Calculated properties

Within RPBE//r²SCAN+rVV10, the reaction O-GaEt2* + H2O → O-GaEt(OH)* + C2H6 (co-reactant's ligand exchange; following O-H* + GaEt3 → O-GaEt2* + C2H6; the grafted Ga is bonded to one O and one OH of the surface) on hydroxylated monoclinic-phase HfO2 (-111), OH site density 2.3 per nm² terminal plus 2.3 per nm² bridging (1.31 nm² simulation cell) (remark: not checked against measurements) is found to have an adsorption energy before reaction (negative if bound) of -0.66 eV, a reaction energy (from the separated reactants to the separated products) of -1.85 eV, a reaction energy (from the separated reactants to the adsorbed products, before desorption) of -1.58 eV and a desorption energy of the gaseous product of -0.27 eV.
the aqueous cleavage of the Si-O bond of Si(OSiH3)(CH3)2-OSiH3 (a cluster model of a low-k organosilicate) by H2F3⁻ (3 further explicit waters, etchant at 1 mol/L, an alternative to the lowest path found, associative path) was studied in ωB97M-V/SMD//B3LYP-D4 (remark: this method missed its lab check), where its Gibbs energy barrier at 25 °C (largest rise from the reactants or any minimum reached first) equals 75.3 kJ/mol.
A chlorine–calcium defect pair (ClO–CaZr) in monoclinic ZrO2 (charge -2, spin 1/2, on the O site with 3 Zr at a mean 2.09 Å, about C1 symmetry, nucleus: Ca with 6 O at 2.21 to 2.45 Å and 1 Cl at 2.66 Å, part of the defect, 3.63 Å from the atom with the most spin) was studied in HSE, where its quadrupole coupling eQVzz/h of ⁴³Ca equals -2.71 MHz, its field-gradient asymmetry η equals 0.68, its net spin on the atom (in its Voronoi cell) equals 0.001 electrons and its net d spin on the atom (in its PAW sphere) equals 0.001 electrons.
the aqueous cleavage of the Si-N bond of Si(NHSiH3)(OH)2-NHSiH3 (a cluster model of silicon nitride) by HF2⁻ with NH4⁺ (3 further explicit waters, etchant at 1 mol/L, its parts already together, associative path) was studied in r²SCAN-D4/SMD//B3LYP-D4 (remark: this method missed its lab check; the change with temperature is unreliable; ωB97M-V's Si-N barriers are far below those from measured etch rates), where its log10 of the Eyring rate per bond in s⁻¹ (80 °C, 1 mol/L of preassociated etchant) equals 5.1.
the aqueous species Mn(C4H5O6)(H2O)4⁺ (octahedral, sextet, ligand bound by 1 alcohol OH and 1 carboxyl O, protonated at alcohol O, carboxyl O and coordinated alcohol O; ligand, in any protonation state: L-tartrate) was studied in B3LYP-D4/C-PCM with no outer waters, where its bond length from Mn to the ligand's carboxyl O equals 2.125 Å, its bond length from Mn to the ligand's alcohol OH equals 2.271 Å, its shortest bond length from Mn to water equals 2.198 Å and its longest bond length from Mn to water equals 2.225 Å.
Within transition-state theory on rev-vdW-DF2//r²SCAN+rVV10, the ligand transfer F* + SOCl2 → Cl* + SOFCl, which hands Cl to a top In atom (originally bonded to 6 F) on InF3(01-12) (1.17 nm² cell) (remark: r2SCAN+rVV10 missed its lab check on barriers; the barrier may be largely the molecule's release from another site) is found to have a log10 of the rate of crossing the barrier in s⁻¹ (from the gas at 1 Torr, per free site, 150 °C) of 1.8, a log10 of the rate of crossing the barrier in s⁻¹ (from the gas at 1 Torr, per free site, 250 °C) of 1.7, a log10 of the rate of crossing the barrier in s⁻¹ (from the gas at 1 Torr, per free site, 350 °C) of 1.7, a log10 of the rate constant of crossing the barrier in s⁻¹ (from the adsorbed state, 150 °C) of 9.1, a log10 of the rate constant of crossing the barrier in s⁻¹ (from the adsorbed state, 250 °C) of 9.9 and a log10 of the rate constant of crossing the barrier in s⁻¹ (from the adsorbed state, 350 °C) of 10.5.
Within r²SCAN, diffusion of interstitial manganese in tetragonal rutile SnO2 (path: the lowest for long-range travel along one line, charge +2) (remark: not checked against measurements) is found to have a migration barrier of 0.22 eV and a migration volume (positive if pressure raises the barrier) of -0.3 Å³.
Within r²SCAN+rVV10, the band of the Mo-Cl stretch of Cl bonded to Mo (one mode per cell) at the reacting site after the step O-H* + (O)2MoCl3* → (O)3MoCl2* + HCl (earlier: MoCl5 binds at O-H and loses Cl as HCl, then the grafted group loses Cl as HCl to another O-H) on amorphous SiO2 with 4.1 OH per nm² (1.5 nm² cell) (remark: one small patch, and a learned potential made the glass; the product may have lower forms) is found to have a mean length of the stretching bonds of 2.244 Å and a Cartesian force constant between the bond's two atoms (along the bond) of 16.0 eV/Å².
An oxygen divacancy (VO–VO) in ZrSiO4 (space group I4_1/amd) (charge -1, spin 1/2, about C2 symmetry, nucleus: Si with 3 O at 1.68 to 1.69 Å, 3.32 Å from the atom with the most spin, mean of 2 alike) was studied in PBEsol on HSE06 geometries (remark: this charge is never the stable one; the isotropic part lacks core polarization), where its isotropic ²⁹Si hyperfine coupling a equals 35.3 MHz and its axial ²⁹Si hyperfine coupling b (A∥ = a + 2b) equals 1.70 MHz.
interstitial H in the SiO2/Ge(001) interface region (5.6 Å deep in the amorphous SiO2 measured from interface #2, number of bonds: 1 to O for charge +1 e, 1 to Si for charge -1 e) was studied in HISS (remark: one site in one model; one charge is only metastable; its depth differs with its charge; the same calculation in HSE06 missed its lab check), where its transition level above valence band of Ge (+1/0) equals 2.19 eV and its transition level above valence band of Ge (+1/-1) equals 1.24 eV.
Within r²SCAN+rVV10, barium and molybdenum co-doped tetragonal-phase HfO2 (P42/nmc), at 3.12% and 3.12% of cation sites, respectively (σ = 0, single SQS configuration, Hf30BaMoO64) (remark: the tetragonal cell is distorted, and is tetragonal only on average) is found to have a mean Born effective charge of Ba of 2.87 e, a mean Born effective charge of Hf of 5.26 e, a mean Born effective charge of Mo of 5.52 e and a mean Born effective charge of O of -2.60 e.
An O atom (bonded to 2 In and 2 Zn at 1.99 to 2.51 Å) in amorphous In-Zn oxide (In:Zn = 1:2) (defect-free, quenched sample 3) was studied in r²SCAN with semicore states (remark: such values missed their lab check; a learned potential made the glass), where its quadrupole coupling C_Q of ¹⁷O equals 3.34 MHz.